DFT results

Compound, Space group, Functional, Result
lanthanum indium carbide (La9In3C2), "P-3m1, no. 164", r²SCAN, distance between the nearest lanthanum and carbon atoms 2.46 Å; distance between the nearest lanthanum and indium atoms 3.67 Å
La2Zn4In3Ga intermetallic, "P-4m2, no. 115", r²SCAN, distance between the nearest zinc and indium atoms 2.60 Å; distance between the nearest zinc and gallium atoms 2.67 Å; distance between the nearest lanthanum and zinc atoms 3.40 Å
barium manganese rhodium arsenide (BaMnRhAs2), "I-4m2, no. 119", r²SCAN, distance between the nearest manganese and arsenic atoms 2.48 Å; distance between the nearest rhodium and arsenic atoms 2.48 Å; distance between the nearest barium and arsenic atoms 3.44 Å
Y2Ir2Ga3, C2/m, r²SCAN, distance between the nearest iridium and gallium atoms 2.55 Å; distance between the nearest yttrium and iridium atoms 2.93 Å
Y6NiPd intermetallic, "Pmc21, no. 26", r²SCAN, distance between the nearest yttrium and nickel atoms 2.73 Å; distance between the nearest yttrium and palladium atoms 2.79 Å
VRuRhPt intermetallic, "Pmmm, no. 47", r²SCAN, distance between the nearest rhodium and platinum atoms 2.66 Å; distance between the nearest vanadium and ruthenium atoms 2.66 Å
TiMo, Cmmm, r²SCAN, shortest Mo–Mo distance 2.67 Å; distance between the nearest titanium and molybdenum atoms 2.76 Å; shortest Ti–Ti distance 2.78 Å
C2H2KN9, P21/c, r2SCAN+rVV10, distance between the nearest nitrogen and hydrogen atoms 1.01 Å; shortest N–N distance 1.28 Å; distance between the nearest carbon and nitrogen atoms 1.32 Å; distance between the nearest potassium and nitrogen atoms 2.76 Å